Calculated properties

compound & space group & theory & N(EF) [per eV per atom] \\
\hline
SrAg3Ga3 & R-3m, #166 & r2SCAN & 0.24 \\
CaHfRu6B4 & Pmmm, #47 & r2SCAN & 0.58 \\
Sr2GaAl & P2_1/m, #11 & r2SCAN & 0.78 \\
Sr2Co2As2N & C2/m & r2SCAN & 0.39 \\
Sr3Mg2As4 & C2/m, #12 & r2SCAN+rVV10 & 0.082 \\
Ca4Zn2In & R-3m & r2SCAN & 0.70 \\
EuPdGe & P2_1/c, #14 & r2SCAN & 0.50 \\
GaSnS2 & I4/mcm, #140 & r2SCAN & 0.26 \\
MgAu6Ge2 & C2/m, #12 & r2SCAN & 0.27 \\
La6Ru2PtCl3 & C2/m, #12 & r2SCAN+rVV10 & 0.35 \\
Ti2FeIr9 & P4/mmm, #123 & r2SCAN & 0.72 \\
Ba3MgAg2 & P4/mmm, #123 & r2SCAN & 0.91 \\